compound; symmetry; system; functional; interatomic separation r(Ru-N) for the 4 N atoms closest to Ru [Å]; spring constant along the Ru–N axis for each of the 4 nearest N atoms [eV/Å²]
BN; F-43m; Ru on B's site, charge +1; r²SCAN; 1.84; 25.0